Computed values

- cubic AlP in F4̄3m, cubic, four-layer hexagonal inclusion on (111), both faces together: PBEsol on r2SCAN geometries (remark: not checked against measurements) fault energy per unit area 27.3 mJ/m²
- cubic Al in Fm3̄m, cubic, coherent twin boundary with (111) as the twin plane, under 2% compressive biaxial strain in the plane: RPBE on r2SCAN geometries (remark: not checked against measurements) fault energy per unit area 48.2 mJ/m²
- cubic AlAs in F4̄3m, cubic, coherent twin boundary with (111) as the twin plane, a rotation twin, with 10×10²⁰ free holes per cm³: r2SCAN (remark: not checked against measurements) fault energy per unit area 10.7 mJ/m²
- hexagonal Zn in P6₃/mmc, hexagonal, extrinsic-type stacking fault on the (0001) plane: LDA on r2SCAN geometries (remark: not checked against measurements) fault energy per unit area 197 mJ/m²
- I2 stacking fault on (0001) in a random wurtzite Ga0.917Sc0.083N alloy, without segregation: HSE06 on r2SCAN geometries (remark: the same calculation in r2SCAN missed its lab check) SFE 110 mJ/m²
- cubic InP in F4̄3m, cubic, coherent twin boundary with (111) as the twin plane, a rotation twin, under 2% tensile biaxial strain in the plane: r2SCAN (remark: not checked against measurements) fault energy per unit area 13.1 mJ/m²
- hexagonal Zr in P6₃/mmc, hexagonal, extrinsic-type stacking fault on the (0001) plane: r2SCAN (remark: not checked against measurements) fault energy per unit area 374 mJ/m², unrelaxed fault energy 376 mJ/m²
- cubic SiC in F4̄3m, cubic, coherent twin boundary with (111) as the twin plane, a rotation twin, with 10×10²⁰ free electrons per cm³: PBEsol on r2SCAN geometries (remark: not checked against measurements) fault energy per unit area 30.2 mJ/m²
- hexagonal Os in P6₃/mmc, hexagonal, coherent twin boundary with (101̄1) as the twin plane: r2SCAN (remark: not checked against measurements) fault energy per unit area 785 mJ/m²
- Rh in Fm-3m, intrinsic stacking fault on (111), under 2% compressive biaxial strain in the plane: RPBE on r2SCAN geometries (remark: not checked against measurements) fault energy per unit area 210 mJ/m²
- cubic BAs in F4̄3m, cubic, (110) APB, after sliding sideways from the ideal structure: r2SCAN (remark: not checked against measurements) fault energy per unit area 314 mJ/m²
- cubic AlSb in F4̄3m, cubic, ISF lying in the (111) plane, with 10×10²⁰ free electrons per cm³: LDA on r2SCAN geometries (remark: not checked against measurements) fault energy per unit area 16.1 mJ/m²
- I2 stacking fault on (0001) in a random wurtzite Ga0.5Al0.5N alloy, without segregation: r2SCAN (remark: this method missed its lab check) SFE 99.0 mJ/m²
- cubic Ni₃Si in Pm3̄m, cubic, (001) APB, with a shift of 1/2[110]: LDA on r2SCAN geometries (remark: the same calculation in r2SCAN missed its lab check) fault energy per unit area 657 mJ/m²
- cubic W in Im3̄m, cubic, coherent twin boundary with (112) as the twin plane, under 2% compressive biaxial strain in the plane: LDA on r2SCAN geometries (remark: not checked against measurements) fault energy per unit area 651 mJ/m²
- BeSe in F-43m, inclusion of four hexagonally stacked layers on (111), both faces together: PBEsol on r2SCAN geometries (remark: not checked against measurements) fault energy per unit area 57.7 mJ/m²
- cubic InAs in F4̄3m, cubic, 3-layer microtwin on (111), both faces together: LDA on r2SCAN geometries (remark: not checked against measurements) fault energy per unit area 34.2 mJ/m²
- RuSi in Pm-3m, antiphase boundary on (110), with a shift of 1/2[1-11], after sliding sideways from the ideal structure: PBEsol on r2SCAN geometries (remark: the same calculation in r2SCAN missed its lab check) fault energy per unit area 337 mJ/m²
- hexagonal ZnO in P6₃mc, hexagonal, IDB* inversion domain boundary on (112̄0): LDA on r2SCAN geometries (remark: not checked against measurements) fault energy per unit area 218 mJ/m²
- cubic BN in F4̄3m, cubic, coherent twin boundary with (111) as the twin plane, a rotation twin, under 2% tensile biaxial strain in the plane: HSE06 on r2SCAN geometries (remark: not checked against measurements) fault energy per unit area 122 mJ/m²
- hexagonal InN in P6₃mc, hexagonal, IDB* inversion domain boundary on (101̄0), under 3% compressive strain along the plane's normal, counting the work against that constant stress: LDA on r2SCAN geometries (remark: not checked against measurements) fault energy per unit area 269 mJ/m²
- I2 stacking fault on (0001) in a random wurtzite Ga0.75Al0.25N alloy, without segregation: HSE06 on r2SCAN geometries (remark: the same calculation in r2SCAN missed its lab check) SFE 88.3 mJ/m²
- Ru in P63/mmc, inclusion of four cubically stacked layers on (0001), both faces together: RPBE on r2SCAN geometries (remark: not checked against measurements) fault energy per unit area 1183 mJ/m²
- NbSi2 in P6222, stacking fault on (0001), with a shift of 1/6[2-1-10]: PBEsol on r2SCAN geometries (remark: the same calculation in r2SCAN missed its lab check) fault energy per unit area 404 mJ/m²
- Ti in P63/mmc, I3 (T2) stacking fault on (0001): r2SCAN (remark: not checked against measurements) fault energy per unit area 383 mJ/m², unrelaxed fault energy 395 mJ/m²
- GaAs in P63mc, I1 stacking fault on (0001): PBEsol on r2SCAN geometries (remark: not checked against measurements) fault energy per unit area -27.2 mJ/m²
- intrinsic (111) fault in a sphalerite-structure Ga₀.₂₅In₀.₇₅As random alloy, without segregation: r2SCAN (remark: this method missed its lab check) SFE 31.7 mJ/m²
- hexagonal GaP in P6₃mc, hexagonal, I2-type BSF on (0001): r2SCAN fault energy per unit area -52.1 mJ/m², unrelaxed fault energy -50.2 mJ/m²
- hexagonal AlN in P6₃mc, hexagonal, I2-type BSF on (0001), in a short supercell: PBEsol on r2SCAN geometries (remark: the same calculation in r2SCAN missed its lab check on alloys) fault energy per unit area 185 mJ/m²
- cubic Ge in Fd3̄m, cubic, 3-layer microtwin on (111), both faces together: HSE06 on r2SCAN geometries (remark: not checked against measurements) fault energy per unit area 63.5 mJ/m²
- GaSb in F-43m, antiphase boundary on (110): r2SCAN (remark: not checked against measurements) fault energy per unit area 197 mJ/m²
- cubic Cu₃Au in Pm3̄m, cubic, complex stacking fault (CSF) on (111), with a shift of 1/6[11-2]: LDA on r2SCAN geometries (remark: the same calculation in r2SCAN missed its lab check) fault energy per unit area 165 mJ/m²